1. clean Co(0001), reaction Ru(EtCp)2 → C14H17Ru* + H* (by C-H scission; Ru(EtCp)2 = bis(ethylcyclopentadienyl)ruthenium) at a full inhibitor layer of aniline (bound by aniline → C6H6N* + ½ H2; 2.0 per nm²), less one molecule per cell,, 1.47 nm² cell, gas at 10 Pa: transition-state theory on rev-vdW-DF2//r²SCAN+rVV10 (remark: not checked against measurements; an unconfirmed saddle; with estimated vibrations) Arrhenius activation energy of the reaction from the adsorbed state (250 °C) 0.15 eV, log10 of the rate constant of the reaction from the adsorbed state in s⁻¹ (250 °C) 11.7, log10 of the reverse rate constant in s⁻¹ (250 °C) 5.1, log10 of the reaction probability per collision (250 °C) -0.1
2. the gas-phase reaction Hf(CH3O)3Cp + Si(OH)(NH2)3 → Hf(OSi(NH2)3)(CH3O)3 + CpH, second reactant: a molecular model of a silanol on nitride; surface modeled: silicon nitride: PW6B95-D3(BJ)//ωB97X-D3(BJ) (remark: not checked against measurements; another of the model's groups binds in the highest saddle, which may lie too low) activation enthalpy at 298 K (from separated reactants, singlet path) 12.8 kJ/mol
3. Pd4La3Si4 (No. 71), r2SCAN structure, axes a < b < c: r²SCAN with spin–orbit coupling ballistic conductance per area (across the (111) plane) 0.483 ×10¹⁵ S/m²
4. monoclinic ZrO2, carbon-hydrogen pair (C_O–H_i), charge 0, spin 1/2, on the O site with 3 Zr at a mean 2.09 Å, about C1 symmetry: HSE06 (remark: this charge is never the stable one) net spin on all the C atoms 0.69 electrons, net spin on all the H atoms 0.06 electrons, net spin on all the O atoms 0.17 electrons, net spin on all the Zr atoms 0.08 electrons
5. ZnGaInO4 (No. 10), hafnium-fluorine pair (Hf_In–F_i), with its cations ordered, in its lowest form at each charge: r²SCAN (remark: not checked against measurements) lowest principal value of the elastic dipole (positive if it expands the crystal) (charge 0) -0.1 eV, middle principal value of the elastic dipole (positive if it expands the crystal) (charge 0) 4.7 eV, highest principal value of the elastic dipole (positive if it expands the crystal) (charge 0) 5.6 eV
6. the gas-phase reaction Al(C2H5)2(CH3O) → Al(C2H5)(CH3O)(CH2) + CH3: optB88-vdW//PBE0-D3(BJ) (remark: not checked against measurements) reaction enthalpy at 298 K 332.7 kJ/mol
7. AlRh (No. 221), self-supporting film (orientation (110), thickness 0.63 nm), 3 atomic layers, with 8 N atoms/nm² adsorbed in an ordered layer on the top face: PBEsol on rescaled r²SCAN geometries (remark: not checked against measurements) adsorption energy per N atom (against ½ N2, negative if bound, without zero-point energy) 0.68 eV
8. Cu (No. 225), substitutional Zn solute on the Cu site at a coherent (111) twin boundary: r²SCAN (remark: not checked against measurements) segregation energy (on the site nearest the fault plane, negative if bound) -0.023 eV
9. clean Ru(0001), C atom (in C9H10O3Ru; bonded to 2 H and C, and to 3 Ru of the surface) of reacted tricarbonyl(2,3-dimethylbutadiene)ruthenium (split into C8H10O2Ru (on Ru) and CO (on Ru)), coverage 0.99 per nm²: RPBE ΔSCF on r²SCAN+rVV10 geometries (remark: its lab check passed, but had no case like this; other products may be lower) core-level C 1s binding energy (from the Fermi level, calibrated to one measured line) 284.69 eV
10. CsCl-type RhTi: RPBE (remark: not checked against measurements; the lattice has imaginary phonons at 295 K in one or more functionals) ballistic conductance per area (across the (001) plane) 1.34 ×10¹⁵ S/m², ballistic conductance per area (across the (110) plane) 1.36 ×10¹⁵ S/m², ballistic conductance per area (across the (111) plane) 1.38 ×10¹⁵ S/m², ballistic conductance per area (mean over all planes) 1.36 ×10¹⁵ S/m²
11. 5-layer stack of MoS2 in AbA BcB CaC AbA CaC stacking, sites lettered from the bottom, anions in capitals: optB86b-vdW (remark: not checked against measurements) spacing between the facing atomic planes of layers 1 and 2 (from the bottom) 3.035 Å, spacing between the facing atomic planes of layers 2 and 3 (from the bottom) 3.034 Å, spacing between the facing atomic planes of layers 3 and 4 (from the bottom) 3.035 Å, spacing between the facing atomic planes of layers 4 and 5 (from the bottom) 3.036 Å
12. the reaction AlH(acac)* → AlH* + acac* on Ni(111), acac: acetylacetonate: optB88-vdW//rev-vdW-DF2 (remark: this method puts whole depositions too far uphill) reaction energy (each species adsorbed separately) 1.53 eV
13. ullmannite-type PdSbS, r2SCAN structure: HSE06 + Boltzmann transport with a constant mean free path (remark: the same calculation in r2SCAN missed its lab check; the mean Hall coefficient's sign depends on the scattering that is assumed) ordinary weak-field Hall coefficient at 295 K (negative if electron-like) 10.0 ×10⁻¹⁰ m³/C
14. the gas-phase reaction GeCl4 + H2O → GeCl3(OH) + HCl: transition-state theory on ωB97M-V//PBE0-D3(BJ) (remark: not checked against measurements; the barrier from the reactants' complex may be much higher) log10 of the rate per molecule in s⁻¹ under 100 Pa of the co-reactant (200 °C) -7.2, log10 of the rate per molecule in s⁻¹ under 100 Pa of the co-reactant (300 °C) -5.4, log10 of the rate per molecule in s⁻¹ under 100 Pa of the co-reactant (400 °C) -4.1
15. aqueous-phase Si–O bond scission by HF in the Si model cluster SiH2(SiH3)-OH, 3 further explicit waters, etchant at 1 mol/L, associative path: ωB97M-V/SMD//B3LYP-D4 (remark: this method missed its lab check) Gibbs energy barrier at 25 °C (largest rise from the reactants or any minimum reached first) 57.4 kJ/mol, log10 of the Eyring rate per bond in s⁻¹ (25 °C, 1 mol/L of etchant) 2.7, log10 of the second-order Eyring rate constant per bond in L mol⁻¹ s⁻¹ (25 °C, dilute limit) 2.7
16. alpha-Al2O3, oxygen self-interstitial (O_i), net spin 1 μB at charge -1 and 0 μB at charge -2: HISS (remark: one charge is never the lowest (negative U); such barriers missed their lab check, and real ones can be far lower) classical capture barrier from the configuration-coordinate curves (electron capture at charge -1) 0.39 eV, Marcus capture barrier (electron capture at charge -1) 0.33 eV, Marcus capture barrier (hole capture at charge -2) 0.12 eV